Formula	Symmetry	Functional	Remark	Result
Pd3NiSi4 (palladium nickel silicide)	R3, rhombohedral	PBE	-	density of states within about 0.2 eV of the Fermi energy 0.362 states/eV per atom
Y2Se2HI	Pmm2, orthorhombic	GW (G0W0 from LDA)	doubtful: the step to a band edge, which was taken from another method's bands, may not hold here	calculated VBM–CBM gap 0.85 eV